crystal	case	theory	remark	isotropic ¹⁷O hyperfine coupling [MHz]	principal ¹⁷O hyperfine value (smallest in size) [MHz]	principal ¹⁷O hyperfine value (middle in size) [MHz]	principal ¹⁷O hyperfine value (largest in size) [MHz]
amorphous Ga-Zn oxide (Ga:Zn = 1:2)	O atom (neighbours Ga at 1.82 Å (which has 3 O), Zn at 1.97 Å (5 O), Zn at 2.04 Å (4 O); 2.98 Å from the defect) at an O vacancy holding one H (charge 0; as H on metal; the missing O was bonded to 1 Ga and 2 Zn; nearest metals Zn at 1.2 Å, Ga at 1.7 Å, Zn at 2.5 Å, Zn at 3.3 Å and Ga at 3.4 Å)	HSE06 on r²SCAN geometries	not checked against measurements; a learned potential made the glass; it may ionize in a larger cell; this form is never the stable one in HSE06	-54.1	-42.0	-42.3	-77.9
InGaZnO₄ with an amorphous structure	O atom (neighbours Ga at 1.91 Å (which has 4 O), In at 2.13 Å (3 O), In at 2.20 Å (5 O); 2.96 Å from the defect) at an O vacancy holding one H (charge 0; as H on metal; the missing O was bonded to 3 In and 1 Zn; nearest metals Zn at 1.8 Å, In at 2.2 Å, In at 2.4 Å, In at 2.4 Å and Ga at 3.7 Å)	HSE06 on r²SCAN geometries	not checked against measurements; a learned potential made the glass; it may ionize in a larger cell; this form is never the stable one in HSE06	-52.9	-37.7	-38.1	-82.8
amorphous mixed oxide of indium, gallium and zinc in the atomic proportions 1:2:1	O atom (neighbours Ga at 1.84 Å (which has 3 O), Ga at 1.86 Å (4 O), Zn at 2.05 Å (5 O); 2.75 Å from the defect) at an O vacancy holding one H (charge 0; as H on metal; the missing O was bonded to 2 Ga and 1 Zn; nearest metals Ga at 1.7 Å, Ga at 1.9 Å, Zn at 2.6 Å, Ga at 3.0 Å and Ga at 3.2 Å)	LAK on r²SCAN geometries	not checked against measurements; a learned potential made the glass; it may ionize in a larger cell; this form is never the stable one in HSE06	-41.8	-31.2	-31.7	-62.5
amorphous mixed oxide of indium, gallium and zinc in the atomic proportions 1:3:6	O atom (neighbours Ga at 1.90 Å (which has 3 O), Zn at 1.97 Å (4 O), Zn at 2.09 Å (5 O), Zn at 2.20 Å (4 O); 2.43 Å from the defect) at an O vacancy with one H 2.3 Å away (charge 0; as H on metal; the missing O was bonded to 1 Ga and 2 Zn; the metals nearest to the vacant site are Ga at 1.7 Å, Zn at 1.8 Å, Zn at 2.2 Å, Zn at 2.6 Å and Ga at 3.2 Å)	LAK on r²SCAN geometries	not checked against measurements; a learned potential made the glass; this form is never the stable one in HSE06	-7.8	-0.8	-1.6	-20.9
amorphous mixed oxide of indium, gallium and zinc in the atomic proportions 2:3:1	O atom (neighbours Ga at 1.87 Å (which has 4 O), Ga at 1.90 Å (5 O), In at 2.16 Å (3 O); 2.65 Å from the defect) at an O vacancy with one H 2.3 Å away (charge 0; as H on metal; the missing O was bonded to 2 In and 1 Ga; the metals nearest to the vacant site are Ga at 1.7 Å, In at 1.8 Å, In at 2.5 Å, Ga at 2.9 Å and Zn at 3.1 Å)	HSE06 on r²SCAN geometries	not checked against measurements; a learned potential made the glass; this form is never the stable one in HSE06	-64.3	-57.5	-57.6	-77.9
amorphous mixed oxide of indium, gallium and zinc in the atomic proportions 4:2:3	O atom (neighbours Zn at 2.05 Å (which has 4 O), Zn at 2.10 Å (4 O), In at 2.13 Å (3 O), In at 2.16 Å (5 O); 3.5 Å from the defect) at an O vacancy holding one H (charge 0; as H on metal; the missing O was bonded to 3 In and 1 Zn; nearest metals In at 1.9 Å, In at 2.4 Å, Zn at 2.5 Å, In at 2.6 Å and Zn at 3.6 Å)	HSE06 on r²SCAN geometries	not checked against measurements; a learned potential made the glass; it may ionize in a larger cell; this form is never the stable one in HSE06	-60.0	-48.5	-49.1	-82.3
Ga₂O₃ with an amorphous structure	O atom (neighbours Ga at 1.88 Å (which has 4 O), Ga at 1.89 Å (4 O), Ga at 2.09 Å (4 O); 2.35 Å from the defect) at an O vacancy with one H 2.5 Å away (charge 0; as H on metal; the missing O was bonded to 3 Ga; the metals nearest to the vacant site are Ga at 1.8 Å, Ga at 1.8 Å, Ga at 2.5 Å, Ga at 3.1 Å and Ga at 3.4 Å)	r2SCAN	not checked against measurements; a learned potential made the glass; this form is never the stable one in HSE06	-84.0	-74.0	-74.0	-103
amorphous In-Zn-O with In:Zn = 1:2	O atom (neighbours Zn at 1.95 Å (which has 4 O), Zn at 1.99 Å (4 O), Zn at 2.06 Å (4 O), In at 2.22 Å (4 O); 2.88 Å from the defect) at an O vacancy with one H 3.9 Å away (charge 0; as H on metal; the missing O was bonded to 1 In and 3 Zn; the metals nearest to the vacant site are In at 1.9 Å, Zn at 1.9 Å, In at 2.4 Å, In at 2.6 Å and Zn at 3.2 Å)	LAK on r²SCAN geometries	not checked against measurements; a learned potential made the glass; it may ionize in a larger cell; this form is never the stable one in HSE06	-46.2	-36.9	-37.3	-64.5